DFT results

HSE06 (partly with r2SCAN force constants) + T-matrix and Boltzmann transport run on alpha-alumina, interstitial Si atom (Si_i), defect charge +4, conc. 1E20 cm-3, w/o free-carrier scattering, directional avg. (remark: the same calculation in r2SCAN missed its lab check on dopants that give free carriers; the defect's scattering is probably a little low) finished: lattice thermal conductivity at 200 K = 43.8 W/(m K), lattice thermal conductivity at 400 K = 20.1 W/(m K), lattice thermal conductivity at 600 K = 13.9 W/(m K)
r2SCAN + T-matrix and Boltzmann transport run on 4H-silicon carbide, C-site Bi (BiC), 4H polytype, C(h) site, q = +1, no phonon-carrier scattering, defect concentration 1×10²⁰ cm⁻³, directionally averaged (remark: this method missed its lab check on dopants that give free carriers; the defect's scattering is probably a little low) finished: lattice thermal conductivity at 200 K = 159 W/(m K), lattice thermal conductivity at 400 K = 101 W/(m K), lattice thermal conductivity at 600 K = 75.9 W/(m K)
PBEsol (partly with r2SCAN force constants) + T-matrix and Boltzmann transport run on diamond cubic silicon, Ge substitutional (GeSi), neutral charge state, defect density 1×10²⁰ cm⁻³ (remark: the same calculation in r2SCAN missed its lab check) finished: lattice thermal conductivity at 200 K = 132 W/(m K), lattice thermal conductivity at 400 K = 63.5 W/(m K), lattice thermal conductivity at 600 K = 42.2 W/(m K)
HSE06 (partly with r2SCAN force constants) + T-matrix and Boltzmann transport run on C (carbon) (Fd-3m, cubic), interstitial Si atom (Si_i), 1×10^20 uncharged defects per cm³, each with 2 unpaired electrons (remark: the same calculation in r2SCAN missed its lab check; leaves out scattering by the defect's spin or reorientation; from a small supercell, whose images affect the defect strongly) finished: lattice thermal conductivity at 200 K = 1190 W/(m K), lattice thermal conductivity at 400 K = 484 W/(m K), lattice thermal conductivity at 600 K = 402 W/(m K)
r2SCAN + T-matrix and Boltzmann transport run on zinc-blende GeSi, Si-site Ga (GaSi), ordered structure, -1 charge state, defect concentration 1×10²⁰ cm⁻³, electron-phonon scattering neglected (remark: this method missed its lab check on dopants that give free carriers; the real, disordered material conducts heat much less well) finished: lattice thermal conductivity at 200 K = 104 W/(m K), lattice thermal conductivity at 400 K = 57.5 W/(m K), lattice thermal conductivity at 600 K = 41.2 W/(m K)
r2SCAN + T-matrix and Boltzmann transport run on wurtzite aluminum nitride, interstitial H atom (H_i), defect charge +1, conc. 1E20 cm-3, w/o free-carrier scattering, directional avg. (remark: this method missed its lab check on dopants that give free carriers; the defect's scattering is probably a little low; rough, as an atom is too loosely held to be harmonic) finished: lattice thermal conductivity at 200 K = 201 W/(m K), lattice thermal conductivity at 400 K = 107 W/(m K), lattice thermal conductivity at 600 K = 76.4 W/(m K)
PBEsol (partly with r2SCAN force constants) + T-matrix and Boltzmann transport run on β-gallium oxide, Ga-site In (InGa), octahedral Ga site, neutral charge state, defect concentration 1 × 10²⁰ cm⁻³, directionally averaged (remark: the same calculation in r2SCAN missed its lab check) finished: lattice thermal conductivity at 200 K = 24.6 W/(m K), lattice thermal conductivity at 400 K = 11.4 W/(m K), lattice thermal conductivity at 600 K = 7.50 W/(m K)
PBEsol (partly with r2SCAN force constants) + T-matrix and Boltzmann transport run on wurtzite gallium nitride, Ga-site Mo (MoGa), q = +1, S = 2/2, n_def = 1×10²⁰ cm⁻³, without phonon–carrier scattering, orientational average (remark: the same calculation in r2SCAN missed its lab check on dopants that give free carriers; the defect's scattering is probably a little low; leaves out scattering by the defect's spin or reorientation; from a small supercell, whose images affect the defect strongly) finished: lattice thermal conductivity at 200 K = 191 W/(m K), lattice thermal conductivity at 400 K = 101 W/(m K), lattice thermal conductivity at 600 K = 70.0 W/(m K)
HSE06 (partly with r2SCAN force constants) + T-matrix and Boltzmann transport run on zinc-blende InP (F-43m), Sc on In's site, neutral, 1e20 defects/cm³ (remark: the same calculation in r2SCAN missed its lab check) finished: lattice thermal conductivity at 200 K = 41.2 W/(m K), lattice thermal conductivity at 400 K = 24.2 W/(m K), lattice thermal conductivity at 600 K = 17.1 W/(m K)
HSE06 (partly with r2SCAN force constants) + T-matrix and Boltzmann transport run on zinc-blende gallium phosphide, P-site F (FP), charge state +2, off-center F, free-carrier scattering neglected, defect concentration 1×10²⁰ cm⁻³ (remark: the same calculation in r2SCAN missed its lab check on dopants that give free carriers; the defect's scattering is probably a little low) finished: lattice thermal conductivity at 200 K = 42.4 W/(m K), lattice thermal conductivity at 400 K = 24.8 W/(m K), lattice thermal conductivity at 600 K = 18.3 W/(m K)